Computed values

* Ba4As in Pm-3m, no. 221: HSE06 hybrid DFT Poisson's ratio (Hill average) 0.248
* ZnAlPS in R3m, (11-20) surface, 5.7 Å film: HISS theoretical band gap 2.23 eV
* (100)-oriented Ti2Ta2Zn surface in Fmmm, no. 69, 3.5 Å thick: r2SCAN meta-GGA work function 4.13 eV
* SrCo2Ga2 in I4/mmm, no. 139, V_Ga^0, supercell size: 25 atoms, reference: pure elements: r2SCAN meta-GGA defect formation energy 1.14 eV
* CaLaAsSe in R3m, no. 160: optB88-vdW hole mass (harmonic mean over directions) 0.571 m_e
* RuRh5Al6 in Immm, no. 71: optB88-vdW (remark: doubtful: it includes the strain energy of another functional's geometry) energy of formation -1.02 eV per atom
* Pt2Ag in I4/mmm, no. 139, Pd_Pt, 1 in every 18 substituted: HISS density of states within about 0.4 eV of the Fermi level 0.657 states/eV per atom
* Hf3TaRu4 in P4/mmm, no. 123: r2SCAN meta-GGA lattice constant a 3.210 Å, lattice constant c 12.83 Å
* ordered Mg0.5Cd0.5S in P3m1, no. 156, Mg_i^0, 32-atom supercell: r2SCAN meta-GGA theoretical widest gap near the Fermi level 1.397 eV, theoretical gap between filled and empty levels 0.970 eV
* full-Heusler MnCo2Al, Fe_Co, 1 in every 16 substituted: DFT-LDA density of states within about 0.4 eV of the Fermi level 0.792 states/eV per atom, spin polarisation near the Fermi level 71.85 %, net spin moment of the cell 31.04 μB, largest spin moment on one atom 2.529 μB
* RaHfO3 in Pm-3m, no. 221, Sr_Ra, 1 in every 8 substituted: HSE06 hybrid DFT (remark: doubtful: it includes the strain energy of another functional's geometry) substitution energy -0.27 eV
* MAX-phase Ti2AlN, Rh_Al, with 25% rhodium: r2SCAN meta-GGA density of states within about 0.4 eV of the Fermi level 0.494 states/eV per atom
* MgAuAg3 in C2/c, Cu substituting for Mg, 1 in 6: HISS density of states within about 0.4 eV of the Fermi level 0.220 states/eV per atom
* Li7TaO6 in R3, no. 146, Ge_Li (site 1 of 3), 1 in every 14 substituted: DD-RSH-CAM (remark: doubtful: the run may have ended in a false, metastable or unconverged electronic or spin state) theoretical widest gap near the Fermi level 3.168 eV, theoretical gap between filled and empty levels 0.000 eV
* Pd3NiGe8 in C2, no. 5: PET-OMat-S (machine-learned potential) volume 17.3 Å³ per atom
* (100)-oriented PtCuAl4 surface in C2/m, no. 12, 6.7 Å thick: HSE06 hybrid DFT work function 4.24 eV
* K2AgCoH6 in P-3m1, no. 164, V_K^0, supercell size: 30 atoms, reference: pure elements: DFT-LDA (remark: doubtful: it includes the strain energy of another functional's geometry) defect formation energy 3.20 eV
* Al3B2P3As2 in R3m, no. 160, Al_B^0 (next to 1 P), supercell size: 70 atoms, reference: pure elements: r2SCAN+D3(BJ) (remark: doubtful: it includes the strain energy of another functional's geometry) defect formation energy -1.24 eV
* Pt3Te8 in R-3, (0001) surface, 7.2 Å film: rVV10 theoretical band gap 0.00 eV
* (10-10)-oriented Pd2AgZn6 surface in P-62m, no. 189, 19.2 Å thick: vdW-DF-C09 theoretical band gap 0.00 eV
* ordered ZnS0.25Se0.25Te0.5 in R3m, no. 160, V_Te^0 (site 2 of 2), 32-atom supercell: DD-PBE0 theoretical widest gap near the Fermi level 1.277 eV, theoretical gap between filled and empty levels 1.277 eV
* AgCuAsO4 in I-4, no. 82, Li_i^0, 28-atom supercell: PBEsol+SOC net spin moment of the cell 2.928 μB, largest spin moment on one atom 0.433 μB, largest orbital moment on one atom, in size 0.099 μB
* LaY3Ga4 in P4/mmm, no. 123, Al_Ga, 1 in every 16 substituted: r2SCAN meta-GGA substitution energy 0.47 eV
* MgIn12Sn3 in P4/mmm, neutral Mg-on-In antisite (site 4 of 5), 32-atom cell, from the pure elements: BLYP (remark: doubtful: it includes the strain energy of another functional's geometry) defect formation energy -0.49 eV